DFT results

tetragonal MgScNi (P4/mmm), (110) surface plane, thickness t = 9.0 Å by LDA -> density of states within about 0.2 eV of the Fermi level 0.759 states/eV per atom
NiCuZnAl (P4mm), (110) surface, 8.2 Å film by HSE06 -> density of states within about 0.2 eV of the Fermi level 0.294 states/eV per atom